Computed values

- (2×1)-reconstructed Si0.5Ge0.5(100) with each dimer atom capped by a single H, W atom (in F5W; bonded to 5 F, and to Si of the surface) of the adsorbed product of the step Si-H* + WF6 → Si-WF5* + HF, surface coverage 0.82 nm⁻²: r²SCAN ΔSCF on r²SCAN+rVV10 geometries (remark: not checked against measurements; one random arrangement of the alloy; the product may have lower forms; less sure for a transition metal in a compound) initial-state part of the W 4f7/2 shift (relative to W bonded to 6 F in gaseous WF6) -2.07 eV